Calculated properties

optB88-vdW//rev-vdW-DF2 predicts that the H adatom on Cp-covered Ir(211) (1.6 Cp nm⁻²) (in-plane cell area 1.82 nm²) (remark: the same calculation in rev-vdW-DF2 missed its lab check on clean surfaces) has an E$_{form}$ (ref. H$_{2}$(g)) of -0.70 eV. ωB97M-V/SMD//B3LYP-D4 predicts that Ge–Se bond scission in GeH$_{2}$(OH)-SeGeH$_{3}$, a molecular model of GeSe, via acidic hydrolysis with H$_{3}$O⁺ in water (associative alternative to the lowest reaction path identified, at 1 M etchant with 3 more explicit waters) (remark: this method missed its lab check; a structure keeps a stray imaginary mode; probably too high, as the hydronium must stay beside the bond) has an overall free-energy barrier ΔG‡ (25 °C, largest climb from the reactants or any earlier minimum) of 103.1 kJ/mol. r2SCAN+rVV10 gives the band of the antisymmetric N-H stretch of NH2 bonded to Si (2 modes per cell) at the reacting site before the step N-H* + Hf(NEtMe)4 → N-Hf(NEtMe)3* + HNEtMe on (2×1)-reconstructed Si(100) surface with each dimer capped by one NH$_{2}$ and one H and all NH$_{2}$ on the same side of the row (in-plane cell area of 1.2 nm²) an intensity-weighted harmonic frequency ΣI_iω_i/ΣI_i of 3568 cm⁻¹, a fundamental frequency in the Morse oscillator model of 3409 cm⁻¹ and a harmonic freq. (deuterated, H → D) of 2629 cm⁻¹. harmonic transition-state theory on rev-vdW-DF2 gives the reaction Cu(acac)* → Cu(CH3C(O)CHC(CH2)O)* + H* on Al/Cu-terminated θ-CuAl2(101) (acac: acetylacetonate) (remark: this method missed its lab check on barriers) a 200 °C forward rate constant, log10(k/s⁻¹) of 1.6, a 300 °C forward rate constant, log10(k/s⁻¹) of 3.3 and a 400 °C forward rate constant, log10(k/s⁻¹) of 4.6.